r2SCAN meta-GGA run on Zn5Si2O8(O2) [C222_1, No. 20] finished: volume = 12.3 Å³/atom
DFT (PBEsol) run on Hf5Si3N [P6_3/mcm, No. 193] finished: volume = 15.9 Å³/atom